Computed values

Task: estimate the rVV10 result for a sheet of InTe (indium monotelluride) [R$\bar{3}$m, #166] (3-layer).
Answer: electron affinity χ 4.63 eV

Q: What does r2SCAN+rVV10 give for a Zn atom occupying an Al lattice site (Zn$_\text{Al}$) (next to 10 Al) in LaMnAl$_{11}$ [P$\bar{1}$, #2] (substitution level 1/22)?
A: The electronic density of states near the Fermi level (within about 0.4 eV) is 0.428 states/eV per atom.

Q: What does r2SCAN+D3(BJ) give for a Se atom occupying an As lattice site (Se$_\text{As}$) (next to 4 In) in In$_4$Ga$_3$As$_3$Sb$_4$ [P1, #1] (substitution level 1/6) (remark: doubtful)?
A: The substitution energy E$_{sub}$ is -0.04 eV.

Task: estimate the PBEsol result for Co$_2$Ag$_3$Al$_3$ [Cm, #8].
Answer: smallest interatomic separation 2.412 Å